We ran PBEsol+DMFT on trigonal VRu<sub>2</sub>TiN<sub>4</sub> in P3m1, #156 and found that its largest lasting moment of a d shell in the paramagnet is 0.229 μB, its largest instantaneous moment of a d shell is 1.673 μB and its mass enhancement of the quasiparticles is 1.231.
When tetragonal Ti<sub>3</sub>V<sub>2</sub>C<sub>3</sub>N<sub>2</sub> in I4/mmm, #139 is calculated with PBEsol+DMFT, the largest lasting moment of a d shell in the paramagnet is 0.180 μB, the largest instantaneous moment of a d shell is 1.751 μB and the mass enhancement of the quasiparticles is 1.204.